| formula | space group | system | method | remark | result |
|---|---|---|---|---|---|
| ScGe2TaO8 | I-4 | V_Ge⁰ (site 2 of 2), 24-atom host supercell | LDA | - | total spin moment per cell 3.998 μ_B; largest single-site spin moment (m_max) 0.607 μ_B |
| Pb2ZrTiO6 | Cm | H substituting for O (next to 2 Zr), 1 in 18 | r2SCAN | doubtful: two programs disagree under PBEsol | total spin moment per cell 1 μ_B |
| MgTiCu4 | P4/mmm | neutral Cu vacancy (14-fold site), 24-atom cell | PBEsol | doubtful | total spin moment per cell 1.884 μ_B |
| CsBiSe2 | R-3m | Sn_Bi, 1 out of 7 | PBEsol | - | total spin moment per cell 1 μ_B; largest single-site spin moment (m_max) 0.203 μ_B |
| AgNi2GaF8 | Cmmm | neutral Ag-on-Ni antisite, 24-atom cell | r2SCAN | doubtful: the moment doesn't fit the electron count, so bands are partly filled on this k-mesh | total spin moment per cell 6.117 μ_B; largest single-site spin moment (m_max) 1.773 μ_B |
| theta-aluminum(III) oxide | - | Mo_Al (6-fold site), 1 out of 12 | GAM | - | total spin moment per cell 3 μ_B |
| 21R-SiC | R3m | Mg substituting for Si (site 3 of 7), 3.57% Mg | r²SCAN+rVV10 | - | total spin moment per cell 2 μ_B; largest single-site spin moment (m_max) 0.351 μ_B |
| Cs3KAg2Sb2 | Pm | Hg_Ag, 1 out of 8 | LDA | doubtful | total spin moment per cell 0.000 μ_B; largest single-site spin moment (m_max) 0.000 μ_B |